MgHg (Pm-3m) by DFT-r2SCAN => bulk modulus 56 GPa
La<sub>2</sub>S<sub>3</sub> (lanthanum sulfide) (#62) by DFT-r2SCAN => bulk modulus 71 GPa
V<sub>5</sub>Mn<sub>6</sub>Ga (#71), no spin by DFT-r2SCAN => bulk modulus 250 GPa
Ba<sub>2</sub>SiS<sub>4</sub> (barium thiosilicate) (#62) by r2SCAN+rVV10 => bulk modulus 42 GPa